Computed values

compound	symmetry	system	experimental value	method	remark	result
GaAs	-	2D sheet	-	DFT (PBE)	-	average nearest-neighbor distance 2.371 Å; distance between the outermost atomic planes 0.000 Å; a-axis length 4.107 Å; average of the 3 shortest interatomic distances from the As site 2.371 Å
CuInSn₂O₆	#146	-	-	AM05	doubtful: it includes the strain energy of another functional's geometry	E_f -1.32 eV atom⁻¹
Mo₃Pd	#221	on the lattice of Mo3Ni	-	DFT (PBEsol)	doubtful	mean Fermi velocity ⟨vF⟩ 6.003 10⁵ m/s
ordered Hf₀.₅Zr₀.₂₅Ti₀.₂₅O₂	#111	-	-	DFT-LDA	-	theoretical Eg 3.34 eV
double perovskite LiLa₂RuO₆	-	-2.25% biaxial strain in the (010) plane	-	TPSS	-	magnetic moment per atom 0.30 μB per atom
InZnSiN₃	#9	+2.4% biaxial strain in the (001) plane	-	HSE06@PBE	-	theoretical Eg 2.67 eV
SiO₂	#15	+0.8% biaxial strain in the (010) plane	SiO2 (amorphous): electron mass 0.5 m_e (film, tunnelling effective mass, thermally grown thin oxide, Fowler-Nordheim tunnelling)	DFT (PBEsol)	-	CBM effective mass 0.54 m0
LiAuO	#70	at 5 GPa	-	DFT (PBE)	-	a-axis length 7.599 Å; b 8.188 Å; cell parameter along the c axis 9.632 Å; density ρ 9.749 g/cm^3; average nearest-neighbor distance 1.988 Å; shortest bond length from Au to its first coordination sphere 2.088 Å